DFT results

According to r2SCAN+SOC, La4Pd3O8 [#139] (-0.8% biaxial strain in the (001) plane) has a density of states N(E) averaged over approximately E_F ± 0.4 eV of 0.148 states/eV per atom.
According to vdW-DF2, Li4Zn4As3P [Cm] has an energy of mixing ΔE_mix (reference states: LiZnAs and LiZnP, both in space group P63mc) of 4.311 meV/atom.